Task: estimate the r2SCAN result for a (110)-oriented C15 YPt2 surface (Pt-terminated, with YPt beneath and, on the other side, YPt-terminated, with Pt beneath).
Answer: surface energy averaged over both terminations 1.60 J m-2 and mean tensile surface stress τ (in-plane average) 0.2 N/m

Task: estimate the r2SCAN result for the (001) surface of La3Mg2Au3Sn (Amm2) (ending in Au over 2 Mg and, on the other side, ending in 2 Au over La).
Answer: surface energy averaged over both terminations 0.90 J m-2 and mean tensile surface stress τ (in-plane average) 0.3 N/m

Q: What does r2SCAN give for a (105)-oriented ScRuSn surface (I4/mmm) (Sc-terminated, with Sn, Ru and Sc beneath and, on the other side, Sn-terminated, with Sc, Ru and Sn beneath)?
A: The surface energy averaged over both terminations is 1.38 J m-2 and the mean tensile surface stress τ (in-plane average) is 0.7 N/m.

Q: What does r2SCAN give for a (010)-oriented V3SiC surface (Cmcm) (terminated by 2 Si, with 2 V beneath and, on the other side, terminated by 2 V, with V beneath)?
A: The surface energy averaged over both terminations is 2.95 J m-2 and the mean tensile surface stress τ (in-plane average) is 2.1 N/m.

Task: estimate the r2SCAN result for a (101)-oriented stannite copper iron tin sulphide surface (terminated by half a layer of Sn, with S beneath).
Answer: surface energy averaged over both terminations 0.58 J m-2 and mean tensile surface stress τ (in-plane average) 0.4 N/m

Q: What does r2SCAN give for the (111) surface of TmIr2 (Fd-3m) (ending in half a plane of Tm over Ir and, on the other side, ending in half a plane of Tm over 3 Ir)?
A: The surface energy averaged over both terminations is 2.26 J m-2 and the mean tensile surface stress τ (in-plane average) is 2.6 N/m.

Q: What does r2SCAN give for the (210) surface plane of CoS2 (cobalt disulphide) (Pa-3) (S-terminated, with S and Co beneath and, on the other side, Co-terminated, with S beneath)?
A: The surface energy averaged over both terminations is 0.90 J m-2 and the mean tensile surface stress τ (in-plane average) is 1.1 N/m.

Task: estimate the r2SCAN result for a (100)-oriented TmNi4Cd surface (F-43m) (Cd-terminated, with 2 Ni beneath and, on the other side, terminated by 2 Ni, with Tm beneath).
Answer: surface energy averaged over both terminations 2.05 J m-2 and mean tensile surface stress τ (in-plane average) 1.6 N/m

Task: estimate the r2SCAN result for the (10-11) surface of Ni3Cu (P-6m2) (ending in half a plane of Ni over Ni and Ni and, on the other side, ending in half a plane of Ni over Cu).
Answer: surface energy averaged over both terminations 2.16 J m-2 and mean tensile surface stress τ (in-plane average) 1.8 N/m

Task: estimate the r2SCAN result for a (101)-oriented Ba2RhO4 surface (I4/mmm) (O-terminated, with Ba beneath and, on the other side, Ba-terminated, with O beneath).
Answer: surface energy averaged over both terminations 1.16 J m-2 and mean tensile surface stress τ (in-plane average) 1.6 N/m

Q: What does r2SCAN+rVV10 give for a (100)-oriented C2H10AlB5N2O10 surface (Pc) (H-terminated, with OH2 beneath and, on the other side, O-terminated, with BO beneath)?
A: The surface energy averaged over both terminations is 0.69 J m-2, the height of occupied surface states above the valence-band maximum (VBM) is 0.23 eV and the mean tensile surface stress τ (in-plane average) is 0.0 N/m.

Q: What does r2SCAN give for a (0001)-oriented Hf5S8 surface (R-3m) (Hf-terminated, with 4 S beneath and, on the other side, terminated by 4 S, with 4 Hf beneath)?
A: The surface energy averaged over both terminations is 0.60 J m-2 and the mean tensile surface stress τ (in-plane average) is -0.7 N/m.

Task: estimate the r2SCAN result for a (101)-oriented Ti3Pt4Bi2Sb2 surface (I-42m) (Bi-terminated, with Pt beneath and, on the other side, Pt-terminated, with Sb beneath).
Answer: surface energy averaged over both terminations 1.33 J m-2 and mean tensile surface stress τ (in-plane average) 1.2 N/m

Task: estimate the r2SCAN result for a (100)-oriented Sc6Rh7Al16 surface (Fm-3m) (Sc4Rh3-terminated, with 4 Al beneath and, on the other side, terminated by 4 Al, with 4 Al and Sc beneath).
Answer: surface energy averaged over both terminations 1.85 J m-2 and mean tensile surface stress τ (in-plane average) 1.5 N/m

Task: estimate the r2SCAN result for a (101)-oriented Pd8In2Se surface (P4/mmm) (Pd-terminated, with Pd beneath and, on the other side, Pd-terminated, with In beneath).
Answer: surface energy averaged over both terminations 1.33 J m-2 and mean tensile surface stress τ (in-plane average) 1.0 N/m

Q: What does r2SCAN give for a (112)-oriented Mn2CoSn surface (Imm2) (Mn2CoSn-terminated, with Mn2CoSn beneath)?
A: The surface energy averaged over both terminations is 1.03 J m-2 and the mean tensile surface stress τ (in-plane average) is 2.2 N/m.

Task: estimate the r2SCAN result for a (100)-oriented cubic perovskite caesium cadmium fluoride surface (Pm-3m) (CsF-terminated, with CdF2 beneath and, on the other side, CdF2-terminated, with CsF beneath).
Answer: surface energy averaged over both terminations 0.43 J m-2, surface LUMO depth below the bulk conduction band minimum 0.37 eV and mean tensile surface stress τ (in-plane average) 1.0 N/m

Q: What does r2SCAN give for the (10-11) surface plane of TiS (titanium monosulphide) (P-6m2) (S-terminated, with Ti beneath and, on the other side, Ti-terminated, with S beneath)?
A: The surface energy averaged over both terminations is 1.57 J m-2 and the mean tensile surface stress τ (in-plane average) is 1.7 N/m.

Task: estimate the r2SCAN result for a (001)-oriented Ca2Ir5B4 surface (Fmmm) (terminated by 2 B, with Ca beneath and, on the other side, terminated by 3 Ir, with 2 B beneath).
Answer: surface energy averaged over both terminations 2.49 J m-2 and mean tensile surface stress τ (in-plane average) 1.8 N/m

Task: estimate the r2SCAN result for the (0001) surface of MoRu7 (P-6m2) (ending in 4 Ru over MoRu3 and, on the other side, ending in MoRu3 over 4 Ru).
Answer: surface energy averaged over both terminations 2.73 J m-2 and mean tensile surface stress τ (in-plane average) 2.7 N/m

Task: estimate the r2SCAN result for a (110)-oriented Cr5Ge3 surface (I4/mcm) (terminated by 2 Ge, with Cr2Ge beneath and, on the other side, Cr2Ge-terminated, with 2 Cr beneath).
Answer: surface energy averaged over both terminations 1.23 J m-2 and mean tensile surface stress τ (in-plane average) 2.1 N/m

Task: estimate the r2SCAN result for the (100) surface of HfFeRhGa (F-43m) (ending in half a plane of FeRh over HfGa).
Answer: surface energy averaged over both terminations 2.24 J m-2 and mean tensile surface stress τ (in-plane average) 3.2 N/m

Q: What does r2SCAN+rVV10 give for a (100)-oriented anti-Th3P4-type La4Bi3 surface (Bi-terminated, with 2 La beneath and, on the other side, terminated by 2 La, with 2 Bi beneath)?
A: The surface energy averaged over both terminations is 0.93 J m-2 and the mean tensile surface stress τ (in-plane average) is 0.2 N/m.

Q: What does r2SCAN give for a (001)-oriented Ca4In2N surface (I41/amd) (Ca-terminated, with In beneath and, on the other side, Ca2N-terminated, with Ca beneath)?
A: The surface energy averaged over both terminations is 0.85 J m-2 and the mean tensile surface stress τ (in-plane average) is 1.0 N/m.

Q: What does r2SCAN+rVV10 give for the (33-1) surface of Hg2CdS3 (Cc) (ending in Hg2CdS3 over Hg2CdS3)?
A: The surface energy averaged over both terminations is 0.43 J m-2 and the mean tensile surface stress τ (in-plane average) is 0.2 N/m.

Task: estimate the r2SCAN result for a (011)-oriented TbAl4 surface (Imma) (Al-terminated, with Tb beneath and, on the other side, Tb-terminated, with Al beneath).
Answer: surface energy averaged over both terminations 1.32 J m-2 and mean tensile surface stress τ (in-plane average) 0.1 N/m

Task: estimate the r2SCAN result for a (10-10)-oriented Sc3Mn3Al7Si5 surface (P63/mmc) (terminated by 4 Al, with Si beneath and, on the other side, terminated by 2 Sc, with Al2Si2 beneath).
Answer: surface energy averaged over both terminations 1.69 J m-2 and mean tensile surface stress τ (in-plane average) 1.2 N/m

Task: estimate the r2SCAN result for a (101)-oriented SrRu2SiP surface (I4mm) (P-terminated, with Ru beneath and, on the other side, Si-terminated, with Ru beneath).
Answer: surface energy averaged over both terminations 1.72 J m-2 and mean tensile surface stress τ (in-plane average) 0.9 N/m

Q: What does r2SCAN give for the (110) surface of Ca4MgAu (F-43m) (ending in Mg over 5 Ca and, on the other side, ending in Ca6Mg2Au2 over Mg)?
A: The surface energy averaged over both terminations is 0.65 J m-2 and the mean tensile surface stress τ (in-plane average) is 0.1 N/m.

Q: What does r2SCAN give for a (110)-oriented LaCu7O12 surface (Im-3) (terminated by 2 O, with O beneath and, on the other side, terminated by 2 O, with Cu4O2 beneath)?
A: The surface energy averaged over both terminations is 1.20 J m-2 and the mean tensile surface stress τ (in-plane average) is 2.7 N/m.

Task: estimate the r2SCAN result for a (011)-oriented TiW3 surface (Immm) (Ti-terminated, with W beneath and, on the other side, W-terminated, with W and W beneath).
Answer: surface energy averaged over both terminations 3.33 J m-2 and mean tensile surface stress τ (in-plane average) 3.0 N/m

Task: estimate the r2SCAN result for the (101) surface of CaRh2Ge2 (I4/mmm) (ending in Ca over Rh and, on the other side, ending in Rh over Ge).
Answer: surface energy averaged over both terminations 1.58 J m-2 and mean tensile surface stress τ (in-plane average) 0.6 N/m